DFT results

Task: estimate the rMS-RPBEl result for In3PAs2 (P-3m1).
Answer: electronic DOS in a window of about ±0.4 eV centered on the Fermi energy 0.448 states/eV per atom

Q: What does PBEsol give for a neutral V vacancy (site 4 of 5) in V11Ir (C2/m) (24-atom cell) (remark: doubtful: it relaxed to a cell whose proportions differ from the given one's by over 8%)?
A: The electronic DOS in a window of about ±0.4 eV centered on the Fermi energy is 1.277 states/eV per atom.

Task: estimate the TASK result for a 2D sheet of MoSTe (Imm2) (2 ML).
Answer: EA 3.75 eV

Task: estimate the PBEsol result for Zn4RhIrCa2 (Amm2).
Answer: volume 18.1 A^3/atom